WCl5 on aminated monoclinic HfO2(001) bearing 3.8 nm⁻² bridging NH2 and 3.8 nm⁻² bridging OH, coverage 0.95 per nm², intact | r2SCAN+rVV10 (remark: partly dissociated, with a bond stretched by over 18%; the surface is metastable, as it has a lower form) | total Bader charge summed over the adsorbate atoms, net of nuclear charge -0.34 e | ΔE_vac on adsorption 1.54 eV | absolute value of the Hirshfeld magnetic moment on the adsorbate 0.92 μB
monoclinic ZrO2, fluorine-lanthanum pair (F_O–La_Zr), charge +1, spin 1/2, on the O site with 3 Zr at a mean 2.09 Å, about C1 symmetry, nucleus: Zr with 7 O at 2.02 to 2.37 Å, 2.12 Å from the atom with the most spin | DD-PBE0 on HSE06 geometries (remark: a lower, rearranged state exists; the isotropic part lacks core polarization) | axial hyperfine parameter b of ⁹¹Zr (defined by A∥ = a + 2b) -1.23 MHz
rearranged form of bare β-Ga2O3(010), then modified (O replaced by 2 F: 0.7 per nm²), recoil ejection of GaF from the surface, kick along the outward normal to the group GaF as a whole with ligands that it shared with its neighbours, which has 3 Ga-O and 1 F-Ga bonds to the surface and whose Ga lies 0.53 Å below the highest atom, 1.37 nm² cell at 0 K | RPBE on r2SCAN geometries (remark: not checked against measurements) | unrelaxed removal energy of neutral GaF (all atoms fixed) 7.36 eV
amorphous gallium-zinc oxide (5:1 Ga:Zn), O atom (bonded to 2 Ga and 1 Zn; 1.90 Å from the defect) at interstitial H (charge -1; as a hydroxyl; nearest metals Ga at 2.3 Å, Ga at 2.3 Å, Zn at 3.0 Å, Ga at 3.0 Å and Ga at 3.1 Å) | HSE06 on r2SCAN geometries (remark: such values missed their lab check; a learned potential made the glass; the structure isn't a minimum in HSE06; metals trap two of the electrons) | ¹⁷O NMR quadrupolar coupling parameter C_Q 6.37 MHz
A-type La2O3, substitutional germanium on the lanthanum site, net spin 0 μB at charge -1 and 1 μB at charge -2 | HSE06 (remark: one charge is never the lowest (negative U); one vibration describes it poorly; such values missed their lab check) | Huang–Rhys factor in charge state -1, starting from the geometry of charge state -2 75 | effective harmonic phonon energy of the q = -1 potential energy curve in the -1/-2 configuration coordinate diagram 24 meV | effective harmonic phonon energy of the q = -2 potential energy curve in the -1/-2 configuration coordinate diagram 19 meV
amorphous indium-zinc oxide (1:2 In:Zn), O atom (bonded to 1 In and 3 Zn at 1.97 to 2.21 Å), defect-free, quenched sample 7 | LAK on r2SCAN geometries (remark: such values missed their lab check; a learned potential made the glass) | ¹⁷O NMR quadrupolar coupling parameter C_Q 1.84 MHz
cubic zinc telluride ZnTe in F-43m, potassium at an interstitial site | HSE06 (remark: the guest may have taken a host atom's site; this charge state isn't settled) | shortest K–Te bond length, q = -1 3.00 Å
transfer of one hydrogen atom from HCOOH* to the surface, leaving HCOO*, on Mo(321) initially covered with 2.4 Cp rings/nm², 1.67 nm² cell | rev-vdW-DF2 (remark: this method missed its lab check on clean surfaces' barriers; the layer has a lower arrangement that the search missed; any barrier to entering the layer is left out) | ETS relative to the gas-phase reactant -1.36 eV
non-crystalline In–Ga–Zn oxide with [In]:[Ga]:[Zn] = 1:4:1, Ga atom (bonded to 5 O at 1.86 to 2.09 Å), defect-free, quenched sample 7 | r2SCAN with semicore states (remark: such values missed their lab check; a learned potential made the glass) | C_Q(⁷¹Ga) -11.0 MHz
single H trapped at an O vacancy in amorphous In–Ti–O with an In:Ti cation ratio of 5:1, charge +1, with H bonded to In at 1.83 Å, In at 2.01 Å, and 2.56 Å from the nearest O | r²SCAN (remark: a learned potential made the glass; this method's wavenumbers just missed their lab check) | highest H vibrational frequency in the harmonic approximation 1444 cm-1 | QB(H) -0.44 e
gas-phase reaction Pt(NH2)2F4 + NH3 → Pt(NH2)3F3 + HF | ωB97X-D3(BJ) (remark: spin-contaminated) | newly formed Pt–N bond distance in product 1 1.87 Å | BO_Mayer(Pt–N) of the new bond in product 1 1.11 | charge on Pt in the first product from Hirshfeld population analysis 0.78 e
second transition state in the aqueous cleavage of the Si-H bond of Si-H at a corner of a ten-atom cage cut from silicon and capped with H, as on a (111) face (a cluster model of silicon) by water (helped by NH3), 3 further explicit waters, etchant at 1 mol/L, associative path; at this point: Si-H breaks | B3LYP-D4/C-PCM | distance between the central Si and the leaving H 2.284 Å | magnitude of the imaginary vibrational frequency 249 cm-1
P21/c monoclinic HfO2 with 12.5% Y and 6.25% Ge cation-site substitution and 3.12% compensating O-site vacancies, stress-free, one quasi-random Hf26Y4Ge2O62 cell | r²SCAN | mean strain-clamped static permittivity, electronic plus ionic 17.3 | minimum principal static dielectric constant (clamped, constant strain) 14.8 | intermediate principal static κ at fixed strain 17.8 | highest principal static k value at fixed strain 19.3
a-In2O3, In atom (bonded to 5 O; 3.57 Å from the defect) at two interstitial H from a split H2 (charge 0; as one H on metal and a hydroxyl; the metals nearest to either H are In at 1.7 Å, In at 2.7 Å, In at 2.8 Å, In at 2.9 Å and In at 3.2 Å) | r²SCAN (remark: not checked against measurements; a learned potential made the glass; includes a lasting rearrangement of the glass; with the core hole its sign may differ) | initial-state In 1s core-level shift (CLS) from the mean In binding energy in the defect-free film -0.01 eV | ΔEB(In 1s, initial state) with respect to the same site in the defect-free cell 0.10 eV
the fourth intermediate in the aqueous cleavage of the Si-N bond of Si(NH2)F2-N(SiH3)2 (a cluster model of silicon nitride) by HO2⁻ (keeping its O-O bond), 3 further explicit waters, etchant at 1 mol/L, associative path; at this point: adduct | B3LYP-D4/C-PCM | distance between the central Si and the leaving N 1.824 Å
amorphous indium-gallium oxide (1:1 In:Ga), O atom (bonded to 1 In and 2 Ga at 1.82 to 2.27 Å), defect-free, quenched sample 6 | r2SCAN with semicore states (remark: such values missed their lab check; a learned potential made the glass) | ¹⁷O NMR quadrupolar coupling parameter C_Q -3.97 MHz
gas-phase ligand exchange CpRu(CO)2Et + BCl3 → CpRu(CO)2Cl + BCl2CH2CH3 | transition-state theory with Eckart tunneling on PBE0-D3(BJ)//ωB97X-D3(BJ) (remark: not checked against measurements) | common logarithm of the high-pressure limiting rate coefficient in cm³ molecule⁻¹ s⁻¹ at 100 °C -20.9 | common logarithm of the high-pressure limiting rate coefficient in cm³ molecule⁻¹ s⁻¹ at 200 °C -19.8 | common logarithm of the high-pressure limiting rate coefficient in cm³ molecule⁻¹ s⁻¹ at 300 °C -19.0 | common logarithm of the high-pressure limiting rate coefficient in cm³ molecule⁻¹ s⁻¹ at 400 °C -18.4
reaction AlH3(N(CH3)3)* → AlH3* + N(CH3)3* on Al-terminated θ-CuAl2(001) precovered with 0.5 iPr-amd per nm², 1.83 nm² cell, iPr-amd: N,N'-diisopropylacetamidinate | RPBE//rev-vdW-DF2 (remark: only an estimate, as no saddle converged; the clean surface's cell may differ in width) | change in apparent activation energy relative to the clean surface, both measured from the gas phase 0.23 eV
amorphous SiOCN with 11 at.% H (Si40O40N18C10H14 model), reaction Si-O + H2S → Si-SH + H-O of one molecule with one Si-O bond, at one 1.68 Å bond picked for a low product, with the attacked Si bonded to 2 O, 1 N and 1 C, and the leaving O to 2 Si at an angle of 153° to the bond, at the transition state | r2SCAN+rVV10 (remark: the glass is a bond-switching model) | imaginary frequency (rest of the glass fixed) 108 cm-1 | Si···O separation of the attacked centre and the leaving atom 2.09 Å | interatomic distance from the attacked Si center to the S of the reacting molecule 2.59 Å | distance between the S of the molecule and the transferred H 1.78 Å | O···H distance (leaving atom to transferred atom) 1.08 Å
amorphous gallium-zinc oxide (1:1 Ga:Zn), Ga atom (neighbours O at 1.82, 1.82, 1.84 and 1.89 Å; nearest metal Ga at 3.03 Å), defect-free, quenched sample 5 | r2SCAN ΔSCF (remark: not checked against measurements; a learned potential made the glass) | EB(Ga 2p) − ⟨EB(Ga 2p, defect-free film)⟩ 0.06 eV
antipolar orthorhombic (Pbca) ZrO2 with Ba on 6.25% of the cation sites and Mo on 6.25% of the cation sites, stress-free, one quasi-random Zr28Ba2Mo2O64 cell | LDA (remark: not checked against measurements; the monoclinic phase is strongly distorted) | energy referenced to the monoclinic P2_1/c phase 0.6 meV per formula unit
CoSi(001) (B20) / TaN(111) (B1, N-terminated, 7 atomic planes) / CoSi(001) (B20) stack, listed from the bottom up, matched at 5:12:5 surface cells, strained by up to 2.7%, each crystal's close-packed rows turned from the last one's by 7° then 7° | LDA + Landauer transport (remark: the same calculation in r2SCAN missed its lab check on sharp joins of pure metals; an idealized interface; a layer is distorted or partly rebuilt; sensitive to the cell, as the crystal has few channels; its magnetic state is unsure) | ASR (area-specific resistance) 72.9 fΩ m² | mean electron reflection probability 85.7 % | specific Landauer conductance (per unit area) 0.01176 ×10¹⁵ S/m²
shorted thin-film capacitor of wurtzite-structured ZnO(0001) with N-terminated HfN(111) as top and bottom electrodes, 8 cation planes thick, rock-salt HfN strained to fit the film, abrupt single-domain model, planes counted from the interface that the polarization points away from | r2SCAN+rVV10 (remark: not checked against measurements; an electrode reconstructed) | DOS(EF) of cation plane 1 0.0093 per eV per cation | DOS(EF) of cation plane 2 0.0037 per eV per cation | DOS(EF) of cation plane 3 0.0020 per eV per cation | DOS(EF) of cation plane 4 0.0018 per eV per cation | DOS(EF) of cation plane 5 0.0019 per eV per cation | DOS(EF) of cation plane 6 0.0018 per eV per cation
hexagonal vanadium silicide VSi2 in P6222, freestanding (0001) thin film (t = 1.05 nm), 5 atomic layers, 300 K, current along [11-20], by projection on atomic spheres | r²SCAN (remark: magnetic here, unlike the bulk, perhaps spuriously) | relative contribution of atomic layer 1 from the top (vanadium and silicon) to the ballistic conductance 18.6 % | relative contribution of atomic layer 2 from the top (vanadium and silicon) to the ballistic conductance 21.7 % | relative contribution of atomic layer 3 from the top (vanadium and silicon) to the ballistic conductance 21.5 % | relative contribution of atomic layer 4 from the top (vanadium and silicon) to the ballistic conductance 16.4 % | relative contribution of atomic layer 5 from the top (vanadium and silicon) to the ballistic conductance 21.7 %
β-Si3N4(0001) (NH2: 6.0 nm⁻², NH: 6.0 nm⁻²), band of the C-C stretch of CH2 bonded to C and Si (mixed with the rock of CH3 bonded to C; the higher in wavenumber of 2 such; one mode per cell) at the reacting site after the step N-H* + Si(nPr)(OMe)3 → N-Si(nPr)(OMe)2* + MeOH, 1.5 nm² cell | rev-vdW-DF2 (remark: such values missed their lab check in r2SCAN+rVV10; the product may have lower forms) | harmonic vibrational wavenumber ν̃ 1053 cm-1
wurtzite BeO alloyed with Zn at 8.33% of the cation sites, stress-free, one quasi-random Be44Zn4O48 cell, lowest unconstrained path found for polarization reversal in 48 formula units | HSE06 on r2SCAN+rVV10 geometries | computed E_gap (at the transition state) 7.7 eV
P-doped silica glass (PSG, atomic P/Si = 1/8, Si32P4O74 supercell), reaction Si-O + CH3OH → Si-OCH3 + H-O of one molecule with one Si-O bond, at one 1.63 Å bond picked for a low transition state and for a low product, with the attacked Si bonded to 4 O, and the leaving O to 2 Si at an angle of 126° to the bond | r2SCAN on r2SCAN+rVV10 geometries (remark: the same calculation in r2SCAN+rVV10 missed its lab check on reaction energies; the glass is a bond-switching model) | overall reaction energy from the free gas molecule and guest-free glass to the product (negative if downhill) -0.32 eV
an As vacancy near the interface of pseudomorphic Al0.25Ga0.75As on GaAs(001), 6.4 Å into the GaAs from interface 1, at a site bonded to 4 Ga | HSE06 (remark: one site in one model; the defect moves or rebonds away from this site) | integrated spin density in charge state -2 1 μB | shortest Ga···Ga separation across the vacancy, charge state -2 2.47 Å | Hirshfeld spin on the main spin-bearing atom, Ga, q = -2 0.19 μB
bare Si0.5Ge0.5(100) slab with surface dimers buckled in a p(2 × 2) pattern, C atom (in C2H6N; bonded to 3 H and N; one of 2 alike) of reacted Sn(NMe2)4 (split into C6H18N3Sn (on Ge and Si) and C2H6N (on Si)), coverage 0.82 per nm² | r2SCAN on r2SCAN+rVV10 geometries (remark: one random arrangement of the alloy; other products may be lower) | ground-state partial charge on C from Bader analysis 0.31 e | QTAIM charge of C in the presence of the core hole, including the hole's charge -0.78 e | Bader electrons gained by the adsorbate upon core-hole creation (overestimates the charge transfer) 0.14 | CLS_max − CLS_min for C 1s over like atoms (initial state) 0.20 eV
bare Si(100) p(2×2) surface with tilted dimers, C atom (bonded to 3 H and C; one of 6 alike) of intact adsorbed SiH2(NHtBu)2, coverage 0.42 per nm² | r2SCAN+rVV10 (remark: at best metastable, as a reacted form is lower) | d_min(C–H) 1.09 Å | maximum C–H bond length 1.10 Å | carbon–carbon bond length 1.53 Å | height above the topmost non-hydrogen atom of the adsorbate-free surface 2.2 Å
GaSb(110) clean surface, reaction AsH3(g) → AsH2* + H* (dissociative adsorption; AsH2 goes to the Ga atom and H to the Sb atom) at two bonded surface atoms (bare Ga and bare Sb), 1.58 nm² cell | rev-vdW-DF2//r2SCAN+rVV10 (remark: not checked against measurements) | E_ads before reaction (negative = bound) -0.47 eV | E(product) − E(separated reactants) -0.13 eV
alpha-Al2O3 in R-3c, gallium-hafnium pair (Ga_Al–Hf_Al), charge 0, spin 1/2, about C3 symmetry, nucleus: Al with 6 O at 1.80 to 2.00 Å, 3.79 Å from the atom with the most spin, mean of 3 alike | r2SCAN on HSE06 geometries (remark: this charge is never the stable one; the isotropic part lacks core polarization) | a_iso(²⁷Al) 11.5 MHz | axial part b of the aluminum-27 hyperfine interaction (A∥ = A_iso + 2b) 0.79 MHz